Simulation summary

When a PbSb₂(PO₄)₂(P₂O₇)₂(0001) slab in R-3, No. 148 is calculated with band alignment in G0W0 (on r2SCAN's bands), the G0W0 ionization potential is 12.08 eV and the G0W0 electron affinity of the most stable surface is 8.61 eV.
We ran band alignment in G0W0 (on r2SCAN's bands) on a KBa₂PCl₂(01-12) slab in P-3m1, No. 164 and found that its G0W0 ionization potential is 3.93 eV and its G0W0 electron affinity of the most stable surface is 1.23 eV.
When a Nb₅V₇O₃₀(001) slab in P2, No. 3 is calculated with band alignment in G0W0 (on r2SCAN's bands) (remark: a learned potential puts a cut that couldn't be used 0.80 J/m² lower), the G0W0 ionization potential is 9.17 eV and the G0W0 electron affinity of the most stable surface is 5.89 eV.
We ran band alignment in G0W0 (on r2SCAN's bands) on a LiAlP₂S₆(001) slab in C2, No. 5 and found that its G0W0 ionization potential is 7.74 eV and its G0W0 electron affinity of the most stable surface is 3.43 eV.
When a BeTe(110) slab in F-43m, No. 216 is calculated with band alignment in G0W0 (on r2SCAN's bands), the G0W0 ionization potential is 6.40 eV and the G0W0 electron affinity of the most stable surface is 3.17 eV.
When a CsNdMgTe₃(010) slab in Cmcm, No. 63 is calculated with band alignment in G0W0 (on r2SCAN's bands) (remark: 4f levels left out), the G0W0 ionization potential is 4.28 eV and the G0W0 electron affinity of the most stable surface is 1.30 eV.
When a NbReO₆(001) slab in P2₁/m, No. 11 is calculated with band alignment in G0W0 (on r2SCAN's bands), the G0W0 ionization potential is 8.36 eV and the G0W0 electron affinity of the most stable surface is 6.00 eV.
We ran band alignment in G0W0 (on r2SCAN's bands) on the (010) surface of MgZnO2 in Pmc21 (atoms: as cut) and found that its G0W0 ionization potential is 7.67 eV and its G0W0 electron affinity is 2.93 eV.
We ran band alignment in G0W0 (on r2SCAN's bands) on a Tm₄Y₃P₃S₆(2-1-12) slab in P31m, No. 157 (against: TiO2) (remark: 4f levels left out) and found that its G0W0 ionization potential is 5.49 eV, its G0W0 electron affinity is 4.05 eV, its hole barrier height Φ_h from rutile-phase TiO₂ (G0W0) is -2.67 eV and its minimum band offset relative to rutile TiO₂ (G0W0) is -2.67 eV.
When the (10-14) surface of CsYTe2 in R-3m is calculated with band alignment in G0W0 (on r2SCAN's bands), the G0W0 ionization potential is 5.35 eV and the G0W0 electron affinity of the most stable surface is 2.75 eV.
We ran band alignment in G0W0 (on r2SCAN's bands) on a wurtzite SiC(10-10) slab (against: water) and found that its G0W0 ionization potential is 6.69 eV, its G0W0 electron affinity is 3.18 eV, its height of the G0W0 conduction band minimum above the proton reduction level at pH 7 is 0.84 eV, its OER overpotential χ(O₂) supplied by the G₀W₀ valence band edge at pH 7 is 1.44 eV and its lower of the G0W0 driving forces for HER and OER on the most stable facet at pH 7 is 0.84 eV. Measurements on SiC (4H, P63mc) find an electron affinity of 3.2 eV. Measurements on SiC (cubic, F-43m) find an ionisation energy of 7 eV (photoemission threshold).
We ran band alignment in G0W0 (on r2SCAN's bands) on an InNbMoO₇(100) slab in P2₁/m, No. 11 (remark: about 2.1 eV less on a face of like energy) and found that its G0W0 ionization potential is 10.04 eV and its G0W0 electron affinity of the most stable surface is 6.00 eV.
We ran band alignment in G0W0 (on r2SCAN's bands) on an Al₄Sb₂Te₃(110) slab in Imm2, No. 44 and found that its G0W0 ionization potential is 5.93 eV and its G0W0 electron affinity of the most stable surface is 3.89 eV.
We ran band alignment in G0W0 (on r2SCAN's bands) on a zinc-blende BePo(110) slab and found that its G0W0 ionization potential is 5.70 eV.
We ran band alignment in G0W0 (on r2SCAN's bands) on a Bi₂OF₄(010) slab in Cmcm, No. 63 and found that its G0W0 ionization potential is 9.30 eV and its G0W0 electron affinity of the most stable surface is 4.67 eV.
We ran band alignment in G0W0 (on r2SCAN's bands) on the (110) surface of RbAu in F-43m (remark: about 0.5 eV less on a face of like energy) and found that its G0W0 ionization potential is 6.75 eV and its G0W0 electron affinity of the most stable surface is 1.52 eV.